Compound & Space group & Method & Result \\
\hline
BaSrNCl & #160 & r2SCAN & lowest optical phonon frequency at Γ (imaginary shown as negative) 80.37 cm^-1; lattice thermal conductivity at room temperature, averaged over x, y and z 2.326 W m⁻¹ K⁻¹; 300 K lattice thermal conductivity (LTC) transverse to the c axis 2.811 W m⁻¹ K⁻¹; phonon thermal conductivity along the c-axis at room temperature 1.356 W m⁻¹ K⁻¹; average lattice thermal conductivity of the isotopically pure crystal at room temperature 2.339 W m⁻¹ K⁻¹ \\
Sn4Se2STe & Cmmm & PBEsol & lowest optical phonon frequency at Γ (imaginary shown as negative) 24.55 cm^-1 \\